Relaxed structures from a DFT study of CoCl2 adsorbed on Si-terminated CoSi2(111) precovered with 9.0 Cl per nm²

They can include metastable forms and reference structures, such as a clean host or a free molecule. Learned potentials proposed many of the starting structures, and made any amorphous part.

A slab (Cl12Co37Si72, net moment 1.4 μB), relaxed in rev-vdW-DF2 with the first 54 atoms held:
121
Lattice="11.3475 0 0 -5.6737 9.8272 0 0 0 32.5" pbc="T T F"
Si 0 2.184 6
Si 3.783 2.184 6
Si 7.565 2.184 6
Si -1.891 5.46 6
Si 1.891 5.46 6
Si 5.674 5.46 6
Si -3.782 8.735 6
Si 0 8.735 6
Si 3.783 8.735 6
Co 1.891 1.092 6.772
Co 5.674 1.092 6.772
Co 9.456 1.092 6.772
Co 0 4.368 6.772
Co 3.783 4.368 6.772
Co 7.565 4.368 6.772
Co -1.891 7.643 6.772
Co 1.891 7.643 6.772
Co 5.674 7.643 6.772
Si 0 0 7.544
Si 3.783 0 7.544
Si 7.565 0 7.544
Si -1.891 3.276 7.544
Si 1.891 3.276 7.544
Si 5.674 3.276 7.544
Si -3.783 6.552 7.544
Si 0 6.552 7.544
Si 3.783 6.552 7.544
Si 1.891 1.092 9.088
Si 5.674 1.092 9.088
Si 9.456 1.092 9.088
Si 0 4.368 9.088
Si 3.783 4.368 9.088
Si 7.565 4.368 9.088
Si -1.891 7.643 9.088
Si 1.891 7.643 9.088
Si 5.674 7.643 9.088
Co 0 0 9.861
Co 3.783 0 9.861
Co 7.565 0 9.861
Co -1.891 3.276 9.861
Co 1.891 3.276 9.861
Co 5.674 3.276 9.861
Co -3.783 6.552 9.861
Co 0 6.552 9.861
Co 3.783 6.552 9.861
Si 0 2.184 10.633
Si 3.783 2.184 10.633
Si 7.565 2.184 10.633
Si -1.891 5.46 10.633
Si 1.891 5.46 10.633
Si 5.674 5.46 10.633
Si -3.782 8.735 10.633
Si 0 8.735 10.633
Si 3.783 8.735 10.633
Si -1.882 3.276 12.167
Si 1.914 3.279 12.175
Si 5.669 3.28 12.175
Si -3.778 6.548 12.178
Si 0.011 6.548 12.179
Si 3.789 6.527 12.168
Si -5.656 9.819 12.166
Si -1.885 9.803 12.183
Si 1.888 9.817 12.165
Co 0.027 2.189 12.943
Co 7.557 2.187 12.944
Co -1.884 5.447 12.949
Co 3.79 8.697 12.921
Co 3.791 2.154 12.958
Co 1.907 5.462 12.98
Co 5.672 5.463 12.981
Co -3.785 8.725 12.993
Co 0.015 8.725 12.991
Si 9.465 1.092 13.578
Si 1.893 1.083 13.728
Si 5.682 1.082 13.728
Si 0.011 4.369 13.714
Si 3.787 4.351 13.715
Si 7.564 4.369 13.713
Si -1.887 7.64 13.712
Si 1.893 7.632 13.747
Si 5.683 7.633 13.754
Si 3.783 8.69 15.132
Si 3.78 2.104 15.222
Si -0.016 2.219 15.218
Si 7.58 2.218 15.22
Si -1.895 5.406 15.21
Si 1.926 5.492 15.266
Si 5.636 5.496 15.267
Si -3.795 8.752 15.285
Si 0.009 8.756 15.279
Co 9.456 1.085 15.814
Co 3.781 4.335 16.028
Co -0.011 4.408 16.04
Co 7.57 4.41 16.041
Co -1.892 7.64 16.009
Co 1.885 1.118 16.076
Co 5.676 1.117 16.076
Co 1.957 7.685 16.139
Co 5.603 7.681 16.145
Si 7.648 0.089 16.617
Si 11.258 0.087 16.617
Si 1.918 3.276 16.57
Si 5.641 3.276 16.56
Si -3.743 6.563 16.592
Si -0.038 6.565 16.567
Si 9.45 3.211 16.712
Si -1.895 9.817 16.776
Si 3.774 6.46 16.891
Co 3.777 8.839 17.506
Cl 3.763 3.218 18.208
Cl 6.688 4.145 18.234
Cl 0.851 4.15 18.234
Cl -1.92 6.524 18.225
Cl 0.976 0.914 18.276
Cl 6.578 0.913 18.276
Cl 0.976 7.409 18.275
Cl 6.55 7.409 18.283
Cl 9.446 2.928 18.782
Cl -1.897 9.66 18.871
Cl 3.765 6.182 18.984
Cl 3.776 9.503 19.524

A slab (Cl12Co37Si72, net moment 0.7 μB), relaxed in rev-vdW-DF2 with the first 54 atoms held:
121
Lattice="11.3475 0 0 -5.6737 9.8272 0 0 0 32.5" pbc="T T F"
Si 0 2.184 6
Si 3.783 2.184 6
Si 7.565 2.184 6
Si -1.891 5.46 6
Si 1.891 5.46 6
Si 5.674 5.46 6
Si -3.782 8.735 6
Si 0 8.735 6
Si 3.783 8.735 6
Co 1.891 1.092 6.772
Co 5.674 1.092 6.772
Co 9.456 1.092 6.772
Co 0 4.368 6.772
Co 3.783 4.368 6.772
Co 7.565 4.368 6.772
Co -1.891 7.643 6.772
Co 1.891 7.643 6.772
Co 5.674 7.643 6.772
Si 0 0 7.544
Si 3.783 0 7.544
Si 7.565 0 7.544
Si -1.891 3.276 7.544
Si 1.891 3.276 7.544
Si 5.674 3.276 7.544
Si -3.783 6.552 7.544
Si 0 6.552 7.544
Si 3.783 6.552 7.544
Si 1.891 1.092 9.088
Si 5.674 1.092 9.088
Si 9.456 1.092 9.088
Si 0 4.368 9.088
Si 3.783 4.368 9.088
Si 7.565 4.368 9.088
Si -1.891 7.643 9.088
Si 1.891 7.643 9.088
Si 5.674 7.643 9.088
Co 0 0 9.861
Co 3.783 0 9.861
Co 7.565 0 9.861
Co -1.891 3.276 9.861
Co 1.891 3.276 9.861
Co 5.674 3.276 9.861
Co -3.783 6.552 9.861
Co 0 6.552 9.861
Co 3.783 6.552 9.861
Si 0 2.184 10.633
Si 3.783 2.184 10.633
Si 7.565 2.184 10.633
Si -1.891 5.46 10.633
Si 1.891 5.46 10.633
Si 5.674 5.46 10.633
Si -3.782 8.735 10.633
Si 0 8.735 10.633
Si 3.783 8.735 10.633
Si -1.854 3.248 12.158
Si 1.881 3.309 12.172
Si 5.631 3.261 12.155
Si 0.023 6.542 12.186
Si 3.791 6.533 12.183
Si 7.572 6.535 12.161
Si -5.65 9.811 12.174
Si -1.884 9.823 12.175
Si 1.919 9.766 12.177
Co 7.567 2.134 12.875
Co 0.021 2.176 12.945
Co 3.71 2.188 12.944
Co -1.889 5.413 13.019
Co 5.662 5.448 12.965
Co 1.909 5.468 13.013
Co -3.781 8.714 12.97
Co 3.835 8.696 12.951
Co 0.013 8.755 13.041
Si 7.539 4.295 13.499
Si -1.896 7.631 13.594
Si 1.866 1.05 13.742
Si 9.442 1.062 13.665
Si 5.649 1.205 13.684
Si 1.932 7.646 13.739
Si 0.046 4.349 13.762
Si 3.792 4.38 13.786
Si 5.713 7.626 13.765
Si -0.01 2.158 15.175
Si 3.639 2.185 15.191
Si 7.629 2.233 15.198
Si 3.877 8.691 15.243
Si 5.721 5.502 15.261
Si -1.543 5.602 15.313
Si -3.62 8.684 15.265
Si 0.35 9.19 15.275
Si 1.951 5.493 15.355
Co 7.817 4.561 15.661
Co -1.391 7.796 15.812
Co 9.463 1.056 15.957
Co 5.587 1.535 16.006
Co 0.114 4.249 16.107
Co 3.977 4.253 16.129
Co 5.82 7.582 16.119
Co 1.9 7.788 16.066
Co 1.818 1.011 16.151
Si 3.937 0.03 16.501
Si 9.383 3.284 16.632
Si 1.916 3.164 16.733
Si -3.349 6.627 16.679
Si 11.257 0.012 16.767
Si 6.117 3.657 16.814
Si 3.753 6.545 16.807
Si 2.42 9.669 17.379
Si 0.158 7.365 17.485
Co -0.086 2.141 17.585
Cl 6.313 0.996 18.079
Cl 0.193 5.293 18.166
Cl 3.018 0.283 18.345
Cl 3.218 3.538 18.319
Cl 5.861 8.41 18.307
Cl -3.036 6.544 18.736
Cl 9.355 3.074 18.752
Cl 6.239 4.051 18.858
Cl 3.584 6.452 18.887
Cl -0.066 8.054 19.446
Cl 3.058 9.572 19.377
Cl 0.679 1.761 19.579

A slab (Cl12Co37Si72, net moment 0.8 μB), relaxed in rev-vdW-DF2 with the first 54 atoms held:
121
Lattice="11.3475 0 0 -5.6737 9.8272 0 0 0 32.5" pbc="T T F"
Si 0 2.184 6
Si 3.783 2.184 6
Si 7.565 2.184 6
Si -1.891 5.46 6
Si 1.891 5.46 6
Si 5.674 5.46 6
Si -3.782 8.735 6
Si 0 8.735 6
Si 3.783 8.735 6
Co 1.891 1.092 6.772
Co 5.674 1.092 6.772
Co 9.456 1.092 6.772
Co 0 4.368 6.772
Co 3.783 4.368 6.772
Co 7.565 4.368 6.772
Co -1.891 7.643 6.772
Co 1.891 7.643 6.772
Co 5.674 7.643 6.772
Si 0 0 7.544
Si 3.783 0 7.544
Si 7.565 0 7.544
Si -1.891 3.276 7.544
Si 1.891 3.276 7.544
Si 5.674 3.276 7.544
Si -3.783 6.552 7.544
Si 0 6.552 7.544
Si 3.783 6.552 7.544
Si 1.891 1.092 9.088
Si 5.674 1.092 9.088
Si 9.456 1.092 9.088
Si 0 4.368 9.088
Si 3.783 4.368 9.088
Si 7.565 4.368 9.088
Si -1.891 7.643 9.088
Si 1.891 7.643 9.088
Si 5.674 7.643 9.088
Co 0 0 9.861
Co 3.783 0 9.861
Co 7.565 0 9.861
Co -1.891 3.276 9.861
Co 1.891 3.276 9.861
Co 5.674 3.276 9.861
Co -3.783 6.552 9.861
Co 0 6.552 9.861
Co 3.783 6.552 9.861
Si 0 2.184 10.633
Si 3.783 2.184 10.633
Si 7.565 2.184 10.633
Si -1.891 5.46 10.633
Si 1.891 5.46 10.633
Si 5.674 5.46 10.633
Si -3.782 8.735 10.633
Si 0 8.735 10.633
Si 3.783 8.735 10.633
Si -1.88 3.264 12.16
Si 1.884 3.302 12.176
Si 5.656 3.254 12.161
Si -3.764 6.528 12.172
Si 0.022 6.55 12.197
Si 3.788 6.525 12.192
Si -5.647 9.798 12.176
Si -1.871 9.814 12.185
Si 1.937 9.769 12.18
Co 7.562 2.132 12.902
Co -0.01 2.188 12.894
Co 3.747 2.198 12.912
Co -1.881 5.431 13.031
Co 5.661 5.44 12.962
Co 1.903 5.462 13.015
Co -3.762 8.693 12.971
Co 3.844 8.686 12.963
Co 0.032 8.766 13.007
Si 7.542 4.306 13.524
Si 1.872 1.07 13.623
Si 9.448 1.058 13.661
Si 5.646 1.175 13.724
Si 1.922 7.647 13.748
Si -1.855 7.653 13.68
Si 0.037 4.347 13.768
Si 3.786 4.367 13.789
Si 5.723 7.607 13.776
Si -0.057 2.163 15.129
Si 3.649 2.139 15.165
Si 7.603 2.166 15.228
Si 5.708 5.451 15.271
Si -1.59 5.583 15.346
Si 3.883 8.649 15.258
Si -3.632 8.655 15.31
Si 0.202 9.094 15.321
Si 1.934 5.464 15.361
Co 7.785 4.483 15.702
Co 1.783 1.021 15.877
Co 9.466 1.01 15.951
Co -1.525 7.757 15.95
Co 5.547 1.452 16.056
Co 0.08 4.219 16.106
Co 3.939 4.22 16.128
Co 5.801 7.527 16.129
Co 1.896 7.755 16.064
Si 3.743 0.053 16.731
Si 1.891 3.079 16.694
Si 9.375 3.217 16.659
Si -3.432 6.548 16.728
Si 5.659 9.82 16.709
Si 6.061 3.589 16.831
Si 3.742 6.512 16.821
Si 2.439 9.612 17.371
Si 0.173 7.313 17.507
Co -0.065 2.09 17.588
Cl 6.38 0.937 18.089
Cl 0.203 5.221 18.151
Cl 3.19 3.47 18.286
Cl 5.944 8.409 18.276
Cl 3.386 0.097 18.77
Cl 9.35 3.016 18.777
Cl -3.049 6.438 18.777
Cl 6.196 3.974 18.874
Cl 3.636 6.398 18.9
Cl 3.143 9.518 19.344
Cl 0.734 1.686 19.536
Cl 0.146 7.911 19.507

A slab (Cl12Co37Si72), relaxed in rev-vdW-DF2 with the first 54 atoms held:
121
Lattice="11.3475 0 0 -5.6737 9.8272 0 0 0 32.5" pbc="T T F"
Si 0 2.184 6
Si 3.783 2.184 6
Si 7.565 2.184 6
Si -1.891 5.46 6
Si 1.891 5.46 6
Si 5.674 5.46 6
Si -3.782 8.735 6
Si 0 8.735 6
Si 3.783 8.735 6
Co 1.891 1.092 6.772
Co 5.674 1.092 6.772
Co 9.456 1.092 6.772
Co 0 4.368 6.772
Co 3.783 4.368 6.772
Co 7.565 4.368 6.772
Co -1.891 7.643 6.772
Co 1.891 7.643 6.772
Co 5.674 7.643 6.772
Si 0 0 7.544
Si 3.783 0 7.544
Si 7.565 0 7.544
Si -1.891 3.276 7.544
Si 1.891 3.276 7.544
Si 5.674 3.276 7.544
Si -3.783 6.552 7.544
Si 0 6.552 7.544
Si 3.783 6.552 7.544
Si 1.891 1.092 9.088
Si 5.674 1.092 9.088
Si 9.456 1.092 9.088
Si 0 4.368 9.088
Si 3.783 4.368 9.088
Si 7.565 4.368 9.088
Si -1.891 7.643 9.088
Si 1.891 7.643 9.088
Si 5.674 7.643 9.088
Co 0 0 9.861
Co 3.783 0 9.861
Co 7.565 0 9.861
Co -1.891 3.276 9.861
Co 1.891 3.276 9.861
Co 5.674 3.276 9.861
Co -3.783 6.552 9.861
Co 0 6.552 9.861
Co 3.783 6.552 9.861
Si 0 2.184 10.633
Si 3.783 2.184 10.633
Si 7.565 2.184 10.633
Si -1.891 5.46 10.633
Si 1.891 5.46 10.633
Si 5.674 5.46 10.633
Si -3.782 8.735 10.633
Si 0 8.735 10.633
Si 3.783 8.735 10.633
Si 3.809 0.014 12.176
Si 7.58 0.025 12.174
Si -1.87 3.251 12.174
Si 1.928 3.266 12.183
Si 5.669 3.277 12.182
Si 0.03 6.534 12.179
Si 3.791 6.517 12.182
Si 7.556 6.547 12.171
Si -5.665 9.825 12.169
Co -1.894 5.423 12.918
Co 3.788 8.703 12.909
Co -3.781 8.757 12.93
Co 0.037 2.171 12.956
Co 3.796 2.172 13.005
Co 7.558 2.215 12.989
Co 1.912 5.437 12.994
Co 5.676 5.457 12.98
Co 0.046 8.744 12.951
Si -1.887 7.638 13.547
Si 9.465 1.085 13.623
Si 0.003 4.347 13.716
Si 1.907 7.623 13.727
Si 5.698 7.651 13.725
Si 1.904 1.083 13.785
Si 5.69 1.086 13.761
Si 3.81 4.359 13.781
Si 7.559 4.385 13.773
Si 3.789 8.685 15.133
Si -0.024 2.18 15.242
Si -1.906 5.402 15.163
Si -3.762 8.739 15.241
Si 0.042 8.767 15.234
Si 3.789 2.127 15.294
Si 7.576 2.256 15.286
Si 1.912 5.431 15.277
Si 5.728 5.545 15.275
Co -1.842 7.639 15.774
Co 9.413 1.043 15.874
Co 5.695 1.045 16.107
Co 3.843 4.347 16.124
Co -0.065 4.356 16.056
Co 1.948 7.628 16.089
Co 5.655 7.74 16.057
Co 1.917 1.125 16.165
Co 7.634 4.53 16.196
Si -0.071 6.567 16.459
Si 11.262 0.093 16.631
Si 7.606 0.03 16.711
Si 1.918 3.286 16.701
Si 5.753 3.321 16.669
Si 3.852 6.522 16.745
Si 9.403 3.153 16.791
Si -1.886 9.671 16.776
Si -2.894 6.488 17.318
Co 3.793 8.763 17.487
Cl 6.784 7.577 18.106
Cl 0.551 4.093 18.245
Cl 0.84 7.223 18.241
Cl 5.784 1.792 18.261
Cl 3.447 3.704 18.348
Cl 6.623 4.603 18.286
Cl 0.966 0.889 18.353
Cl 9.249 2.798 18.85
Cl 3.922 6.859 18.915
Cl -1.846 9.415 18.872
Cl 2.424 9.745 18.942
Cl -2.026 6.05 19.176

A slab (Cl12Co37Si72, net moment 3.4 μB), relaxed in rev-vdW-DF2 with the first 54 atoms held:
121
Lattice="11.3475 0 0 -5.6737 9.8272 0 0 0 32.5" pbc="T T F"
Si 0 2.184 6
Si 3.783 2.184 6
Si 7.565 2.184 6
Si -1.891 5.46 6
Si 1.891 5.46 6
Si 5.674 5.46 6
Si -3.782 8.735 6
Si 0 8.735 6
Si 3.783 8.735 6
Co 1.891 1.092 6.772
Co 5.674 1.092 6.772
Co 9.456 1.092 6.772
Co 0 4.368 6.772
Co 3.783 4.368 6.772
Co 7.565 4.368 6.772
Co -1.891 7.643 6.772
Co 1.891 7.643 6.772
Co 5.674 7.643 6.772
Si 0 0 7.544
Si 3.783 0 7.544
Si 7.565 0 7.544
Si -1.891 3.276 7.544
Si 1.891 3.276 7.544
Si 5.674 3.276 7.544
Si -3.783 6.552 7.544
Si 0 6.552 7.544
Si 3.783 6.552 7.544
Si 1.891 1.092 9.088
Si 5.674 1.092 9.088
Si 9.456 1.092 9.088
Si 0 4.368 9.088
Si 3.783 4.368 9.088
Si 7.565 4.368 9.088
Si -1.891 7.643 9.088
Si 1.891 7.643 9.088
Si 5.674 7.643 9.088
Co 0 0 9.861
Co 3.783 0 9.861
Co 7.565 0 9.861
Co -1.891 3.276 9.861
Co 1.891 3.276 9.861
Co 5.674 3.276 9.861
Co -3.783 6.552 9.861
Co 0 6.552 9.861
Co 3.783 6.552 9.861
Si 0 2.184 10.633
Si 3.783 2.184 10.633
Si 7.565 2.184 10.633
Si -1.891 5.46 10.633
Si 1.891 5.46 10.633
Si 5.674 5.46 10.633
Si -3.782 8.735 10.633
Si 0 8.735 10.633
Si 3.783 8.735 10.633
Si 1.877 3.264 12.143
Si 5.665 3.266 12.13
Si 9.46 3.264 12.131
Si -0.004 6.525 12.15
Si 3.777 6.534 12.144
Si 7.575 6.527 12.137
Si -1.898 9.797 12.135
Si 1.887 9.8 12.135
Si 5.675 9.8 12.14
Co -0.021 2.164 13.024
Co 3.755 2.161 12.999
Co 7.548 2.166 12.995
Co -1.89 5.429 13.049
Co 1.874 5.445 13.031
Co 5.659 5.437 13.011
Co -3.789 8.693 13.029
Co -0.018 8.711 13.017
Co 3.758 8.703 13.017
Si 1.878 1.062 13.518
Si 5.663 1.099 13.512
Si 9.45 1.065 13.505
Si 3.778 4.361 13.542
Si 7.558 4.36 13.522
Si 5.667 7.628 13.546
Si 0.015 4.346 13.606
Si -1.883 7.622 13.578
Si 1.889 7.629 13.586
Si 4.515 2.584 15.234
Si 8.299 2.58 15.216
Si 0.731 9.212 15.167
Si 0.731 2.554 15.292
Si -1.131 5.876 15.298
Si 2.608 5.884 15.283
Si 6.402 5.856 15.3
Si -3.03 9.097 15.306
Si 4.487 9.092 15.311
Co 2.641 1.471 15.556
Co 6.422 1.531 15.621
Co 10.196 1.465 15.566
Co 4.516 4.782 15.622
Co 8.318 4.775 15.589
Co 6.417 8.042 15.621
Co -1.073 8.07 15.687
Co 2.56 8.089 15.733
Co 0.761 4.699 15.762
Si 0.748 0.398 16.596
Si 4.517 0.444 16.588
Si 8.297 0.484 16.616
Si -1.23 3.601 16.56
Si 2.724 3.583 16.602
Si 6.434 3.682 16.586
Si -3.019 6.948 16.631
Si 4.51 6.948 16.643
Si 0.751 7.644 17.167
Cl 0.787 5.62 17.84
Cl 4.183 0.552 18.607
Cl -1.303 3.548 18.618
Cl 0.69 0.391 18.658
Cl 2.793 3.479 18.667
Cl -3.03 6.891 18.695
Cl 4.468 6.927 18.712
Cl 8.547 0.683 18.768
Cl 6.371 3.719 18.758
Cl 0.736 8.271 19.142
Co 7.382 2.155 20.242
Cl 5.908 1.125 21.354
Cl 8.736 3.189 21.505

A slab (Cl10Co36Si72), relaxed in rev-vdW-DF2 with the first 54 atoms held:
118
Lattice="11.3475 0 0 -5.6737 9.8272 0 0 0 32.5" pbc="T T F"
Si 0 2.184 6
Si 3.783 2.184 6
Si 7.565 2.184 6
Si -1.891 5.46 6
Si 1.891 5.46 6
Si 5.674 5.46 6
Si -3.782 8.735 6
Si 0 8.735 6
Si 3.783 8.735 6
Co 1.891 1.092 6.772
Co 5.674 1.092 6.772
Co 9.456 1.092 6.772
Co 0 4.368 6.772
Co 3.783 4.368 6.772
Co 7.565 4.368 6.772
Co -1.891 7.643 6.772
Co 1.891 7.643 6.772
Co 5.674 7.643 6.772
Si 0 0 7.544
Si 3.783 0 7.544
Si 7.565 0 7.544
Si -1.891 3.276 7.544
Si 1.891 3.276 7.544
Si 5.674 3.276 7.544
Si -3.783 6.552 7.544
Si 0 6.552 7.544
Si 3.783 6.552 7.544
Si 1.891 1.092 9.088
Si 5.674 1.092 9.088
Si 9.456 1.092 9.088
Si 0 4.368 9.088
Si 3.783 4.368 9.088
Si 7.565 4.368 9.088
Si -1.891 7.643 9.088
Si 1.891 7.643 9.088
Si 5.674 7.643 9.088
Co 0 0 9.861
Co 3.783 0 9.861
Co 7.565 0 9.861
Co -1.891 3.276 9.861
Co 1.891 3.276 9.861
Co 5.674 3.276 9.861
Co -3.783 6.552 9.861
Co 0 6.552 9.861
Co 3.783 6.552 9.861
Si 0 2.184 10.633
Si 3.783 2.184 10.633
Si 7.565 2.184 10.633
Si -1.891 5.46 10.633
Si 1.891 5.46 10.633
Si 5.674 5.46 10.633
Si -3.782 8.735 10.633
Si 0 8.735 10.633
Si 3.783 8.735 10.633
Si 1.889 3.298 12.173
Si 5.687 3.276 12.175
Si 9.455 3.269 12.179
Si -3.772 6.539 12.182
Si 3.801 6.52 12.203
Si 0.039 6.557 12.187
Si -1.861 9.81 12.177
Si 1.932 9.787 12.18
Si 5.685 9.784 12.179
Co -0.021 2.177 12.902
Co 3.788 2.209 12.905
Co 7.563 2.152 12.915
Co -1.861 5.459 12.934
Co 5.679 5.444 13.012
Co 1.902 5.459 12.995
Co -3.763 8.715 13.003
Co 3.822 8.689 12.984
Co 0.042 8.752 12.959
Si 1.895 1.115 13.516
Si 7.596 4.347 13.614
Si 5.654 1.129 13.716
Si 9.441 1.059 13.67
Si 0.015 4.349 13.73
Si -1.841 7.643 13.692
Si 3.776 4.368 13.783
Si 1.909 7.633 13.766
Si 5.707 7.612 13.789
Si -0.096 2.145 15.173
Si 3.72 2.124 15.181
Si 7.523 2.12 15.229
Si -1.81 5.465 15.258
Si 1.871 5.47 15.335
Si -3.655 8.558 15.327
Si 3.823 8.611 15.285
Si 0.132 8.912 15.259
Si 5.635 5.44 15.365
Co 1.808 0.967 15.726
Co 7.62 4.362 15.834
Co 9.385 0.982 15.99
Co 5.538 1.237 16.046
Co -0.012 4.237 16.042
Co -1.601 7.628 15.986
Co 3.758 4.26 16.1
Co 5.749 7.561 16.139
Co 1.852 7.671 16.112
Si 1.82 3.064 16.485
Si 9.364 3.161 16.533
Si 11.316 0.038 16.568
Si -1.997 9.793 16.718
Si 5.798 3.418 16.78
Si -3.567 6.468 16.758
Si 3.729 6.499 16.854
Si 2.392 9.529 17.399
Si 0.1 7.18 17.547
Cl 6.304 0.773 18.099
Cl -0.013 5.058 18.182
Cl 2.833 3.402 18.299
Cl 5.924 8.614 18.262
Cl 3.252 0.116 18.764
Cl 6.042 3.756 18.828
Cl -3.267 6.34 18.821
Cl 3.754 6.341 18.935
Cl 3.126 9.534 19.372
Cl 0.067 7.783 19.549
